Computed values

Q: What does PBE+rVV10L give for C₂SiZr (R3m, rhombohedral) (remark: doubtful: it includes the strain energy of another functional's geometry)?
A: The E_f is 0.01 eV per atom.

Q: What does DFT (PBE) give for Bi substituting for Pt (site 2 of 2) in PdPtS2 (Pmm2) (1 in 8) (remark: doubtful: it includes the strain energy of another functional's geometry)?
A: The substitutional energy is 0.50 eV.

Task: estimate the r2SCAN+D4 result for a 2D form of BrC₂ILa₂.
Answer: work function 4.62 eV

Task: estimate the DFT (PBE) result for the point defect N_O (3-fold site) in sodium bismuth titanate (C2/m, monoclinic) (1 in every 18 substituted).
Answer: total magnetic moment per cell 1 Bohr magnetons and maximum local spin moment 0.274 Bohr magnetons

Q: What does PBE+D3(BJ) give for a 2D form of Se₄SnTa (P2/m, monoclinic) (number of layers: 2)?
A: The work function is 5.30 eV.

Q: What does DFT (PBEsol) give for the (0 1 0) AlB₃Cr surface (Cm, monoclinic) (d_slab = 7.3 Å) (remark: doubtful)?
A: The near-Fermi-level density of states (DOS, window half-width ≈ 0.2 eV) is 0.428 states/eV per atom.

Task: estimate the PBE+D3(BJ) result for a 2D form of CrMn₃O₈ (R3̄m, rhombohedral) (1-layer-thick film).
Answer: magnetic moment per atom 0.92 μB per atom

Q: What does DFT (PBE) give for Al₇As₂InP₄Sb₂ (Cm, monoclinic)?
A: The me* is 0.22 m_e.

Q: What does PBE+D3(BJ) give for the point defect v_Se⁰ (site 2 of 6) in Al₂GaInSe₆ (P1, triclinic) (vs. pure elements, 30 atoms/cell) (remark: doubtful: it includes the strain energy of another functional's geometry)?
A: The formation energy E_f is 1.49 eV.

Q: What does DFT (LDA) give for MgZnCl4 (C2/m)?
A: The theoretical min. direct gap is 4.217 eV.

Q: What does DFT (r2SCAN) give for the (0 0 1) zinc sulfide surface (P4₂/mnm, tetragonal) (d_slab = 7.6 Å)?
A: The γ_surf is 0.57 J m-2.

Q: What does DFT (r2SCAN) give for the point defect v_S⁰ (next to 6 Mg) in ordered Mg₀.₇₅Cd₀.₂₅S (Pm3̄m, cubic) (32-atom supercell)?
A: The theoretical largest eigenvalue gap in the neighborhood of the Fermi level is 0.684 eV and the theoretical electronic gap between occupied and empty levels is 0.000 eV.

Q: What does DFT (PBE) give for CoMoSi (F4̄3m, cubic)?
A: The volume is 14.2 Å³ per atom.

Task: estimate the AM05 result for a thin (100)-oriented layer of NTaZr (thickness ≈ 8 Å).
Answer: near-Fermi-level density of states (DOS, window half-width ≈ 0.2 eV) 0.811 states/eV per atom

Q: What does DFT (PBEsol) give for the (11-20) surface of NiPt (R-3m) (9.4 Å film)?
A: The magnetic moment per atom is 0.54 μB per atom.

Q: What does DFT (LDA) give for a 2D form of ordered In₀.₅Ga₀.₅Se (R3m, rhombohedral) (1-layer-thick film) (remark: doubtful)?
A: The ionisation energy is 6.20 eV.